Computed values

HSE06+SOC predicts that tetragonal BaTe3 (P-421m, tetragonal) has a undoped carriers of each sign (900 K) of 6.1e+16 per cm³.
HSE06+SOC gives Cd2Ge2As3P (C2) a undoped carriers of each sign (600 K) of 1.5e+15 per cm³ and a undoped carriers of each sign (900 K) of 5.3e+16 per cm³.
HSE06+SOC gives cubic Bi2Mg6NP (Fm-3m, cubic) a undoped carriers of each sign (300 K) of 2.1e+13 per cm³, a undoped carriers of each sign (600 K) of 4.1e+16 per cm³ and a undoped carriers of each sign (900 K) of 7.6e+17 per cm³.
HSE06+SOC gives orthorhombic Ca3Si2Sr (Pmc21, orthorhombic) a undoped carriers of each sign (600 K) of 1.6e+16 per cm³ and a undoped carriers of each sign (900 K) of 5.2e+17 per cm³.
r²SCAN+SOC gives orthorhombic B2S4Sn (Cccm, orthorhombic) a undoped carriers of each sign (900 K) of 2.7e+15 per cm³.
r²SCAN+SOC gives cubic AlHfIrRu (F-43m, cubic) (remark: The undoped crystal's own electrons and holes change the coefficient by 10 μV/K or more up to 10¹⁹ per cm³ at 300 K, up to 10¹⁹ at 600 K and up to 10²⁰ at 900 K, and the second set's often at heavier doping and lower temperature too. Those values, of which some even have their sign reversed, hang on the gap, and on giving electrons and holes the same relaxation time. HSE06 gives these bands a gap of 0.49 eV) a undoped carriers of each sign (300 K) of 3.9e+18 per cm³, a undoped carriers of each sign (600 K) of 2.2e+19 per cm³ and a undoped carriers of each sign (900 K) of 5.5e+19 per cm³.
r²SCAN+SOC predicts that trigonal Mg3Nb6O11 (P-3m1, trigonal) (remark: The undoped crystal's own electrons and holes change the coefficient by 10 μV/K or more up to 10¹⁹ per cm³ at 600 K and up to 10²⁰ at 900 K, and the second set's often at heavier doping and lower temperature too. Those values, of which some even have their sign reversed, hang on the gap, and on giving electrons and holes the same relaxation time. r2SCAN usually makes a gap too narrow. HSE06 gives these bands a gap of 1.20 eV) has a undoped carriers of each sign (300 K) of 1e+16 per cm³, a undoped carriers of each sign (600 K) of 3.6e+18 per cm³ and a undoped carriers of each sign (900 K) of 3.4e+19 per cm³.
HSE06+SOC predicts that orthorhombic inverse perovskite Ca3OSi (Pnma, orthorhombic) has a undoped carriers of each sign (300 K) of 3.1e+13 per cm³, a undoped carriers of each sign (600 K) of 4.9e+16 per cm³ and a undoped carriers of each sign (900 K) of 8.1e+17 per cm³.
HSE06+SOC gives orthorhombic CdHg2SSe2 (Cmc21, orthorhombic) a undoped carriers of each sign (300 K) of 6.8e+13 per cm³, a undoped carriers of each sign (600 K) of 4.6e+16 per cm³ and a undoped carriers of each sign (900 K) of 5.6e+17 per cm³.
r²SCAN+SOC predicts that monoclinic AuNaSe2 (P21/c, monoclinic) (remark: The undoped crystal's own electrons and holes change the coefficient by 10 μV/K or more up to 10¹⁹ per cm³ at 900 K, and the second set's often at heavier doping and lower temperature too. Those values hang on the gap, and on giving electrons and holes the same relaxation time. r2SCAN usually makes a gap too narrow. HSE06 gives these bands a gap of 1.56 eV) has a undoped carriers of each sign (600 K) of 1e+16 per cm³ and a undoped carriers of each sign (900 K) of 7.7e+17 per cm³.
HSE06+SOC gives orthorhombic GeS4Sc2 (Pnma, orthorhombic) a undoped carriers of each sign (900 K) of 9.5e+14 per cm³.
r²SCAN+SOC predicts that Ag2CdSnSe3S (Cm) (remark: The undoped crystal's own electrons and holes change the coefficient by 10 μV/K or more up to 10¹⁹ per cm³ at 600 K and up to 10²⁰ at 900 K, and the second set's often at heavier doping and lower temperature too. Those values, of which some even have their sign reversed, hang on the gap, and on giving electrons and holes the same relaxation time. r2SCAN usually makes a gap too narrow. HSE06 gives these bands a gap of 0.81 eV) has a undoped carriers of each sign (300 K) of 2.2e+16 per cm³, a undoped carriers of each sign (600 K) of 9.6e+17 per cm³ and a undoped carriers of each sign (900 K) of 5e+18 per cm³.
r²SCAN+SOC gives monoclinic BiLuO4 (P21/c, monoclinic) (remark: The undoped crystal's own electrons and holes change the coefficient by 10 μV/K or more up to 10¹⁹ per cm³ at 900 K, and the second set's often at heavier doping and lower temperature too. Those values, of which some even have their sign reversed, hang on the gap, and on giving electrons and holes the same relaxation time. r2SCAN usually makes a gap too narrow. HSE06 gives these bands a gap of 2.15 eV; The holes are so heavy that they may hop rather than move in bands, which the calculation assumes) a undoped carriers of each sign (900 K) of 2.5e+17 per cm³.
r²SCAN+SOC predicts that hexagonal AgSiTm (P-62m, hexagonal) (remark: The undoped crystal's own electrons and holes change the coefficient by 10 μV/K or more up to 10²¹ per cm³ at 300 K, up to 10²¹ at 600 K and up to 10²¹ at 900 K, and the second set's often at heavier doping and lower temperature too. Those values, of which some even have their sign reversed, hang on the overlap, and on giving electrons and holes the same relaxation time. r2SCAN can close a real gap. In the DFT code and without spin-orbit coupling, HSE06 gives these bands no gap) has a undoped carriers of each sign (300 K) of 3e+20 per cm³, a undoped carriers of each sign (600 K) of 3.6e+20 per cm³ and a undoped carriers of each sign (900 K) of 4.5e+20 per cm³.
r²SCAN+SOC gives tetragonal AlCuGeTe4 (I-4, tetragonal) (remark: The undoped crystal's own electrons and holes change the coefficient by 10 μV/K or more up to 10¹⁸ per cm³ at 300 K, up to 10¹⁹ at 600 K and up to 10²⁰ at 900 K, and the second set's often at heavier doping and lower temperature too. Those values hang on the gap, and on giving electrons and holes the same relaxation time. r2SCAN usually makes a gap too narrow. HSE06 gives these bands a gap of 0.56 eV) a undoped carriers of each sign (300 K) of 2.5e+17 per cm³, a undoped carriers of each sign (600 K) of 4.5e+18 per cm³ and a undoped carriers of each sign (900 K) of 1.8e+19 per cm³.
r²SCAN+SOC predicts that tetragonal DySe2 (P4/nmm, tetragonal) (remark: The undoped crystal's own electrons and holes change the coefficient by 10 μV/K or more up to 10²⁰ per cm³ at 300 K, up to 10²¹ at 600 K and up to 10²¹ at 900 K, and the second set's often at heavier doping and lower temperature too. Those values hang on the overlap, and on giving electrons and holes the same relaxation time. r2SCAN can close a real gap) has a undoped carriers of each sign (300 K) of 3.8e+21 per cm³, a undoped carriers of each sign (600 K) of 3.8e+21 per cm³ and a undoped carriers of each sign (900 K) of 3.8e+21 per cm³.